Computed values

r2SCAN predicts that Pd2CuZn (space group C2/m) has a density of 10.28 g/cm³, a mean distance to the nearest neighbour of 2.608 Å, a lattice constant a of 8.453 Å, a lattice constant b of 2.796 Å, a lattice constant c of 4.767 Å and a β of the conventional cell of 101.5 °.
r2SCAN gives cubic Cd1 F6 He2 Sn1 (space group Fm-3m) a density of 4.005 g/cm³, a mean distance to the nearest neighbour of 2.192 Å, a lattice constant a of 8.367 Å and a mean distance from the Sn site to its 6 nearest neighbours of 1.969 Å.
r2SCAN gives trigonal Ta5 V1 (space group P-3m1) a density of 15.27 g/cm³, a mean distance to the nearest neighbour of 2.791 Å, a lattice constant a of 4.608 Å, a lattice constant c of 5.651 Å and a mean distance from the V site to its 8 nearest neighbours of 2.809 Å.
r2SCAN gives tetragonal cesium tetrabromopalladate(II) (space group I4/mmm) a density of 3.813 g/cm³, a mean distance to the nearest neighbour of 2.820 Å, a lattice constant a of 7.855 Å, a lattice constant c of 9.764 Å and a mean distance from the Cs site to its 8 nearest neighbours of 3.711 Å.